Computed values

trigonal Te, +2.4% uniaxial deformation along [1-100] by MACE-MPA-0+D3(BJ) (machine-learned potential) (remark: doubtful: it relaxed to a cell whose proportions differ from the given one's by over 8%) -> lowest zone-centre optic mode frequency (negative when imaginary) 65.24 cm^-1
tetragonal NbO2 (P4_2/mnm, tetragonal), same cell size and shape as VO2 by DFT-PBEsol -> mean nearest-neighbour (NN) spacing 1.870 Å, mean Nb-site bond distance (CN = 6) 1.917 Å
β-Si3N4 (P63/m), +2.4% biaxial strain in the (0001) plane by HSE06@PBE -> calculated electronic band gap 5.66 eV [experiment: unstrained Si3N4 (amorphous): band gap 5.0 eV (298 K)]
rhombohedral InGa2AlO6 (R3, rhombohedral), +0.75% isotropic strain within the (0001) plane by DFT-PBE (remark: doubtful: the k-points may have missed a band edge, or a crossing of bands) -> hole effective mass mh* harmonically averaged over directions 1.892 m_e
orthorhombic Mg3S2Se (Immm, orthorhombic) by DFT-PBE -> average volume per atom 19.2 A^3/atom
rhombohedral InGa4P2Sb3 (R3m, rhombohedral), +1.5% biaxial strain in (0001), no Poisson relaxation by PBE+D3(BJ) -> calculated electronic band gap 0.00 eV
Ti5Sn3 (P63/mcm), +2.4% biaxial strain in the (0001) plane, other dimensions held by PET-OMat-S (machine-learned potential) -> strain energy 18.00 meV per atom, mean in-plane normal stress in the tension-positive convention 5.894 GPa
hexagonal Co2AlCu (P-6m2, hexagonal) by DFT-PBE -> average volume per atom 11.9 A^3/atom
orthorhombic ZrTiSn2 (Pmn2_1, orthorhombic), -1.5% isotropic strain within the (010) plane by DFT-r2SCAN -> lattice constant a 4.174 Å, unit-cell edge length b 7.416 Å, unit cell dimension c 5.528 Å, D_calc 7.307 g/cc, mean nearest-neighbour (NN) spacing 2.806 Å, d_min(Zr–first shell) 2.866 Å
antifluorite Li2Te, -4.5% uniaxial deformation along [001] by DFT-PBE -> strain energy 5.954 meV per atom, longitudinal stress in uniaxial tension (+) or compression (−) -1.759 GPa
cubic FeRu (Pm-3m, cubic), -1% isotropic strain within the (001) plane by DFT-PBEsol -> average volume per atom 12.5 A^3/atom
SnPbSSe, free-standing 2D crystal by DFT (LDA) -> lattice constant a 4.136 Å, unit-cell edge length b 4.257 Å, mean nearest-neighbour (NN) spacing 2.663 Å, vertical distance between the top and bottom atoms 2.804 Å, d_min(S–first shell) 2.639 Å, d_max from S to its first coordination shell 2.731 Å
HfSi2 (P6/mmm) by MACE-MPA-0 (machine-learned potential) -> enthalpy of formation -0.16 eV atom⁻¹
rhombohedral Mg2CdZn5O8 (R3m, rhombohedral), +1.5% isotropic strain within the (0001) plane by DFT-PBE -> lattice constant a 3.346 Å, unit cell dimension c 64.60 Å, D_calc 4.897 g/cc, mean nearest-neighbour (NN) spacing 2.008 Å, d_min(Mg–first shell) 1.992 Å, d_max from Mg to its first coordination shell 2.032 Å
tetragonal Ba2ZrPbO6 (I4/m, tetragonal) by DFT-r2SCAN (remark: doubtful) -> hole effective mass mh* harmonically averaged over directions 2.494 m_e
hexagonal RbCdBr3 (P6_3mc, hexagonal) by DFT (LDA) -> average volume per atom 30.9 A^3/atom